LiPd3In4 (R-3m) by r2SCAN with the coupling to phonons -> electronic heat capacity coefficient γ_el (r2SCAN functional) 8.38 mJ/(mol K²)
Y2Pt3Ga5 (Cmc21) by r2SCAN with the coupling to phonons -> electronic heat capacity coefficient γ_el (r2SCAN functional) 14.80 mJ/(mol K²)
Nd2BC (C2/m) by r2SCAN with the coupling to phonons -> electronic heat capacity coefficient γ_el (r2SCAN functional) 7.66 mJ/(mol K²)
ScGa2S4 (R-3m) by r2SCAN with the coupling to phonons -> electronic heat capacity coefficient γ_el (r2SCAN functional) 11.33 mJ/(mol K²)
Hf3ZrO (C2/m) by r2SCAN with the coupling to phonons -> electronic heat capacity coefficient γ_el (r2SCAN functional) 7.37 mJ/(mol K²)
Cu3TiSe4 (P-43m) by r2SCAN with the coupling to phonons -> electronic heat capacity coefficient γ_el (r2SCAN functional) 35.96 mJ/(mol K²)
Hf4PdAg (P4/mmm) by r2SCAN with the coupling to phonons -> electronic heat capacity coefficient γ_el (r2SCAN functional) 13.57 mJ/(mol K²)
TaV2C (Cmcm) by r2SCAN with the coupling to phonons -> electronic heat capacity coefficient γ_el (r2SCAN functional) 7.16 mJ/(mol K²)
Pd6HgTe2 (I-4m2) by r2SCAN with the coupling to phonons -> electronic heat capacity coefficient γ_el (r2SCAN functional) 19.17 mJ/(mol K²)
Sn2Te3 (P-3m1) by r2SCAN with the coupling to phonons -> electronic heat capacity coefficient γ_el (r2SCAN functional) 9.34 mJ/(mol K²)
Sc2Pt3Ga5 (Cmc21) by r2SCAN with the coupling to phonons -> electronic heat capacity coefficient γ_el (r2SCAN functional) 14.63 mJ/(mol K²)
Hf4GaC2 (P63/mmc) by r2SCAN with the coupling to phonons -> electronic heat capacity coefficient γ_el (r2SCAN functional) 6.42 mJ/(mol K²)
InZr4N3 (P63/mmc) by r2SCAN with the coupling to phonons -> electronic heat capacity coefficient γ_el (r2SCAN functional) 6.81 mJ/(mol K²)
Zr2RuGa3 (Pm) by r2SCAN with the coupling to phonons -> electronic heat capacity coefficient γ_el (r2SCAN functional) 14.16 mJ/(mol K²)
Er3Ni6Sn5 (Immm) by r2SCAN with the coupling to phonons -> electronic heat capacity coefficient γ_el (r2SCAN functional) 36.46 mJ/(mol K²)
SrErCd4 (P6/mmm) by r2SCAN with the coupling to phonons -> electronic heat capacity coefficient γ_el (r2SCAN functional) 8.04 mJ/(mol K²)